At the rev-vdW-DF2 level, the (100) facet of HfN, Hf/N-terminated, with adsorbed CH$_{3}$O (surface cell area 1.03 nm²) (remark: lies above a mixture of thinner and denser layers in rev-vdW-DF2; the program warned about an electronic state) shows a work function (2.9 per nm²) of 3.10 eV, a mean Bader charge per adsorbate (2.9 per nm²) of -0.65 e, a work function (3.9 per nm²) of 2.99 eV, a mean Bader charge per adsorbate (3.9 per nm²) of -0.63 e, a work function (5.8 per nm²) of 3.05 eV and a mean Bader charge per adsorbate (5.8 per nm²) of -0.62 e.

According to RPBE//rev-vdW-DF2, H$_{2}$ on Rh(111) in the presence of preadsorbed acac (1.3 ligands/nm²) (1.57 nm² cell, acac: acetylacetonate) (remark: the same calculation in rev-vdW-DF2 missed its lab check on clean surfaces; it may split as it lands; the clean surface's cell may differ in width) has a change in adsorption energy from the clean surface (positive if weaker) of 0.05 eV.

According to CCSD(T)//PBE0-D3(BJ), the gas-phase reaction Zr(NMe2)3(OiPr) → ZrH(NMe2)3 + Me2CO (remark: not checked against measurements) has a reaction enthalpy at 298 K of 221.4 kJ/mol.

According to r²SCAN, (O$_{2}$)_i in amorphous In–Ga–Zn–O (In:Ga:Zn = 10:1:1) (void-adjacent site, q = 0 geometry: triplet O$_{2}$, d(O–Zn) = 2.32 Å, no metal bond on the second O) (remark: a learned potential made the glass; not checked against measurements, and a related check on crystals missed; one site in one model; in a larger cell the conduction band may take its electrons) has an effective correlation energy U of 0.41 eV.

At the ωB97M(2)//PBE0-D3(BJ) level, the gas-phase reaction Al(CH3CH(CH3)O)(N(CH3)2)2 → AlH(CH3CH(CH3)O)(N(CH3)2) + CH3NCH2 (remark: not checked against measurements) shows a reaction enthalpy at 298 K of 162.0 kJ/mol.

According to PBEsol ΔSCF on r²SCAN+rVV10 geometries, a C atom (bonded to 3 H and C; one of 2 alike) of intact adsorbed acetone on Si-terminated bare CoSi$_{2}$(111) surface (outermost trilayer Si-Co-Si) (areal coverage of 0.91 per square nanometer) (remark: not checked against measurements; a bond of the surface opens) has a core-level C 1s binding-energy shift (relative to C bonded to 3 H and C in gaseous acetone, after adding the adsorbate-free surface's work function) of -1.73 eV.

At the r²SCAN + SOC + Boltzmann transport with a constant mean free path level, CsAgCl$_{3}$ (cesium silver chloride) [I4/mmm] (relaxed using the r2SCAN functional) (remark: not checked against measurements; without dispersion, so weakly bound layers or chains may lie too far apart) shows a transverse orbital magnetoresistance Δρ/ρ (averaged over three axes, with field times mean free path at 100 T nm) of 1.5 %, a transverse orbital magnetoresistance Δρ/ρ (averaged over three axes, with field times mean free path at 1000 T nm) of 53 %, a longitudinal orbital magnetoresistance Δρ/ρ (averaged over three axes, with field times mean free path at 100 T nm) of 0.35 % and a longitudinal orbital magnetoresistance Δρ/ρ (averaged over three axes, with field times mean free path at 1000 T nm) of 6.8 %.

At the rev-vdW-DF2 level, the band of the bend of OH bonded to Si (mixed with the Si-O stretch of OH bonded to Si; motion of the slab's own bonds; one mode per cell) at the reacting site after the step O-H* + (O)2HfCl2* → (O)3HfCl* + HCl (earlier: HfCl4 binds at O-H and loses Cl as HCl, then the grafted group loses Cl as HCl to another O-H) on amorphous SiO2 with 4.1 OH per nm² (1.5 nm² cell) (remark: not checked against measurements; one small patch, and a learned potential made the glass; the product may have lower forms; less sure, as it couples to atoms that were held) shows an infrared intensity (per cell, field normal to the surface) of 40 km/mol.

At the r²SCAN+rVV10 level, a 5-atom Ru cluster on bare IrO2(110) (unreacted with the surface) (remark: this method missed its lab check; may include a change of the surface itself; the thin slab distorts) shows an energy of the heaped or upright form less the flat-lying form of -0.38 eV.

At the RPBE//r²SCAN+rVV10 level, the ligand transfer F* + SiCl4 → Cl* + SiFCl3, which hands Cl to the added Hf atom (originally bonded to 6 F) on HfF$_{4}$ (100) with one HfF$_{4}$ unit added (1.52 nm² surface cell) (remark: not checked against measurements) shows an adsorption energy before reaction (negative if bound) of 0.74 eV, a reaction energy (from the separated reactants to the separated products) of 0.07 eV, a reaction energy (from the separated reactants to the adsorbed products, before desorption) of 0.31 eV, a desorption energy of the gaseous product of -0.25 eV and a reaction energy (from the separated reactants to the separated products, in the surface's lowest form found) of -0.13 eV.

At the B2GP-PLYP-D3(BJ)//ωB97X-D3(BJ) level, cleavage of the Rh(OH)–O bond in gas-phase RhO(OH) (remark: not checked against measurements) shows a bond dissociation energy at 0 K of 4.37 eV.

According to scalar-relativistic r²SCAN, an isolated pair of neutral Ti and Pd atoms (lowest electronic state found, the interaction energy over the bare nuclei's repulsion) (remark: not checked against measurements; r2SCAN's free Ti atom has a configuration that isn't the lowest in CCSD(T)) has a screening function (0.9 Å apart) of 0.0113, a screening function (1 Å apart) of 0.00765, a screening function (1.1 Å apart) of 0.00516, a screening function (1.2 Å apart) of 0.00339, a screening function (1.3 Å apart) of 0.00214 and a screening function (1.4 Å apart) of 0.00127.

According to DFT-LDA, layered hexagonal (held flat) AlN with B on 16.7% of the cation sites (clamped to the wurtzite phase's (0001) plane at -1% biaxial strain, one quasi-random Al40B8N48 cell) (remark: not checked against measurements) has a lattice constant a of 2.972 Å and a lattice constant c of 4.816 Å.

At the PBE0-D3(BJ) level, gaseous YCp2(tBu) shows a dipole moment of 1.82 D, a HOMO energy of -5.19 eV, a calculated HOMO-LUMO gap of 3.99 eV, a zero-point energy of 751.7 kJ/mol, a standard entropy at 298 K of 532 J/(mol K) and a harmonic wavenumber of the strongest infrared band of 2939 cm-1.

At the r²SCAN+rVV10 level, antipolar orthorhombic (Pbca) HfO2 with La on 6.25% of the cation sites and F on 3.12% of the anion sites (stress-free, one quasi-random Hf30La2O62F2 cell) shows a volume per cation site of 33.72 Å³.

According to scalar-relativistic MP2, a neutral N atom interacting with a neutral Hg atom in vacuum (state: lowest found, energy reference: free atoms) (remark: not checked against measurements) has an interaction energy (0.5 Å apart) of 884.5 eV, an interaction energy (0.6 Å apart) of 490.7 eV, an interaction energy (0.7 Å apart) of 280.1 eV, an interaction energy (0.8 Å apart) of 165.5 eV, an interaction energy (0.9 Å apart) of 100.6 eV and an interaction energy (1 Å apart) of 62.17 eV.

At the ωB97M-V//ωB97X-D3(BJ) level, gaseous WHCl4⁺ (cation of: tetrachlorohydridotungsten) shows a ground-state spin multiplicity of 1.

According to transition-state theory on HSE06-D3(BJ)//r²SCAN+rVV10, the reaction O-H* + Hf(OtBu)4 → O-Hf(OtBu)3* + tBuOH (Hf(OtBu)4 = tetrakis(tert-butoxo)hafnium) at a full inhibitor layer of (dimethylamino)trimethylsilane (bound by SiMe3(NMe2) + H* → SiC3H9* + C2H7N; 2.5 per nm²), less one molecule per cell, on amorphous HfO$_{2}$ with 6.7×10¹⁴ OH/cm² (at a gas pressure of 10 Pa, in a 1.19 nm² simulation cell) (remark: not checked against measurements; one patch of a glass that a learned potential made; with estimated vibrations) has a log10 of the reverse rate constant in s⁻¹ (250 °C) of 12.0 and a log10 of the reaction probability per collision (250 °C) of -12.7.

According to r²SCAN, the 11 O atoms (those within 4 Å of the defect) at an O vacancy (charge 0; the missing O was bonded to 3 Ga; nearest metals Ga at 1.4 Å, Ga at 1.6 Å, Ga at 3.3 Å, Zn at 3.3 Å and Zn at 3.3 Å) in In-Ga-Zn oxide (amorphous, 1:3:2 metal atomic ratio) (remark: not checked against measurements; a learned potential made the glass) has a mean initial-state O 1s binding-energy shift (relative to the same atoms without the defect) of -0.04 eV.

At the ωB97X-D3(BJ) level, gaseous TiCl2(NH2)2⁺ (doublet, cation of: diamidodichlorotitanium) shows a lowest Hirshfeld spin population on one amido ligand of 0.30 and a highest Hirshfeld spin population on one amido ligand of 0.80.

At the r²SCAN level, monoclinic (P21/c) ZrO$_{2}$ with Gd on 12.5% and Ti on 6.25% of cation sites and compensating vacancies on 3.12% of O sites (fully relaxed Zr$_{26}$Gd$_{4}$Ti$_{2}$O$_{62}$ supercell, one special quasi-random structure) (remark: not checked against measurements) shows a mean optical permittivity of 4.78.

According to HSE06 ΔSCF on r²SCAN+rVV10 geometries, a C atom (in CH3; bonded to 3 H, and to In of the surface) of reacted (3-dimethylaminopropyl)dimethylindium (split into C6H15InN (on O) and CH3 (on In)) on clean amorphous InGaZnO$_{4}$ surface (areal coverage of 0.86 per square nanometer) (remark: not checked against measurements; one small patch, and a learned potential made the glass; other products may be lower) has a core-level C 1s binding-energy shift (relative to C bonded to 3 H and In in gaseous InMe2(dmp)) of 0.84 eV.

At the r²SCAN level, Al [Fm-3m] (remark: not checked against measurements) shows a bulk ballistic conductance per area at 300 K (along [1-10]) of 1.37 ×10¹⁵ S/m².

At the transition-state theory on rev-vdW-DF2//r²SCAN+rVV10 level, the etch step (*Ge)2GeCl2 + HCl(g) → (*Ge)GeCl3 + *GeH (HCl breaking the Ge-Ge back bond; once the site has reacted with 1 Cl2) on Si0.5Ge0.5(100)-(2×1), with one Cl on each dimer atom (at a site where one Ge atom starts bonded to Cl at 2.14, Cl at 2.25, Ge at 2.43, Ge at 2.53 Å, 1.22 nm² cell) (remark: r2SCAN+rVV10 missed its lab check on barriers; includes the strain of a crowded layer; one random arrangement of the alloy) shows a log10 of the rate of crossing the barrier in s⁻¹ (from the gas at 1 Torr, per free site, 25 °C) of -9.9, a log10 of the rate of crossing the barrier in s⁻¹ (from the gas at 1 Torr, per free site, 250 °C) of -4.2, a log10 of the rate of crossing the barrier in s⁻¹ (from the gas at 1 Torr, per free site, 600 °C) of -1.0, a log10 of the rate constant of crossing the barrier in s⁻¹ (from the adsorbed state, 25 °C) of -5.4, a log10 of the rate constant of crossing the barrier in s⁻¹ (from the adsorbed state, 250 °C) of 2.2 and a log10 of the rate constant of crossing the barrier in s⁻¹ (from the adsorbed state, 600 °C) of 6.2.